At the PET-OMAD-S (machine-learned potential) level, RbMgAs (rubidium magnesium arsenide) (P4/nmm, #129) shows an elastic modulus C44 of 12.16 GPa, a Voigt-Reuss-Hill Poisson ratio ν_VRH of 0.227, a polycrystalline longitudinal sound velocity of 3.603 km/s, a S-wave velocity of the polycrystalline material of 2.140 km/s and a Debye temperature (elastic) of 232.2 K.